Calculated properties

Crystal & Symmetry & Theory & Density of states within about 0.2 eV of the Fermi level [states/eV per atom] & Elastic constant C11 [GPa] & Elastic constant C12 [GPa] & Elastic constant C13 [GPa] & Elastic constant C33 [GPa] & Elastic constant C44 [GPa] \\
\hline
Mg$_4$Pt$_2$PdAu & R$\bar{3}$m & r²SCAN & 0.312 & 183.4 & 92.73 & 67.51 & 208.0 & 21.68 \\